Crystal; Symmetry; Functional; Theoretical E_g (incl. any SOC shift) − small electron polaron level depth [eV]
Hf₃GeO₈; I-42m; derived from HSE06, and from the study of self-trapping (r2SCAN, with the carrier's self-interaction removed), with any spin-orbit correction; 3.80
V₂Mg₃O₈; Cmce; derived from HSE06, and from the study of self-trapping (r2SCAN, with the carrier's self-interaction removed), with any spin-orbit correction; 3.23